Q: What does PBEsol on HSE06 geometries give for a Si-on-C antisite in 4H-CSi (4H polytype, charge +1, spin 1/2, on the quasi-cubic site of C, about C1 symmetry, nucleus: C with 4 Si at 1.85 to 1.90 Å, 3.18 Å from the atom with the most spin)?
A: The ¹³C Fermi contact term a is 2.78 MHz, the dipolar part of the ¹³C hyperfine interaction, (A∥ − A_iso)/2 is 3.53 MHz and the Voronoi atomic spin population ρ is 0.031 electrons.